First-principles data

According to HSE06, B2 O5 Th1 (space group C2/c, no. 15) has a calculated E_g^dir of 7.02 eV.